With MACE-MPA-0 (machine-learned potential), we obtain for the (010) surface of monoclinic Cu2HgGeS3Se (Cm) (3.9 Å film) a surface energy σ of 0.3 J m-2.
With r²SCAN, we obtain for the (11-20) surface of hexagonal WMo3Ru4 (P-6m2) (5.5 Å film) a surface energy σ of 2.8 J m-2.